Calculated properties

CaRhGe2 (Cmcm) / r2SCAN / g(EF): 0.40 per eV per atom